Crystal  Symmetry  Functional  Result
LaNpO2I2  P4mm  r2SCAN+rVV10  unsigned on-site spin magnetic moment (Np, w/ SOC) 3.22 Bohr magnetons
Tl3Ni2PaO6  C2/m  r2SCAN+U  unsigned on-site spin magnetic moment (Ni, w/ SOC) 1.69 Bohr magnetons
CeLiOTe  #129  r2SCAN  unsigned on-site spin magnetic moment (Ce, w/ SOC) 0.93 Bohr magnetons
Na3GdAt6  C2  r2SCAN+rVV10  unsigned on-site spin magnetic moment (Gd, w/ SOC) 6.99 Bohr magnetons; spin contribution to the total magnetic moment with SOC 6.99 μB per formula unit
AmMgSi2O6  #15  r2SCAN  unsigned on-site spin magnetic moment (Am, w/ SOC) 6.13 Bohr magnetons
Ti2I3Br3  #189  r2SCAN+U+rVV10  unsigned on-site spin magnetic moment (Ti, w/ SOC) 0.83 Bohr magnetons
GaIn2I8  #12  r2SCAN+rVV10  unsigned on-site spin magnetic moment (Ga, w/ SOC) 0.26 Bohr magnetons
Pt2Pd3Mn3  #65  r2SCAN  unsigned on-site spin magnetic moment (Mn, w/ SOC) 4.08 Bohr magnetons; spin contribution to the total magnetic moment with SOC 4.26 μB per formula unit